Calculated properties

compound, space group, theory, enthalpy of formation [eV atom⁻¹]
tetragonal Zn4Au4Ag5, I4/m, DFT-r2SCAN, -0.10
Y2SnTe, P4/mmm, r2SCAN+rVV10, -1.28
monoclinic InLuBr6, C2, r2SCAN+rVV10, -1.52
tetragonal Pt9PdTa2, P4/mmm, DFT-r2SCAN, -0.56
triclinic Ca2Zn(PO4)2·2H2O, P-1, DFT-r2SCAN, -2.27
rhombohedral Zn4KAsP2, R-3m, DFT-r2SCAN, -0.41
rhombohedral Sn2GaPd4Sr, R-3m, DFT-r2SCAN, -0.62
orthorhombic InAg6Sb, Pmm2, DFT-r2SCAN, 0.00
Sm3ReO8, P21/c, DFT-r2SCAN, -3.10
tetragonal InTiHf2, P4/mmm, DFT-r2SCAN, -0.17
hexagonal Pd6SrSi4, P-6m2, DFT-r2SCAN, -0.71
orthorhombic In4RuLa, Pmma, DFT-r2SCAN, -0.46
triclinic C34H32CoN6O6, P-1, r2SCAN+rVV10, -0.16
CrAlB, Cmcm, DFT-r2SCAN, -0.33
tetragonal Zn5PtZr, P4/mmm, DFT-r2SCAN, -0.41
rhombohedral PaDy3Cs3S8, R-3m, r2SCAN+rVV10, -2.13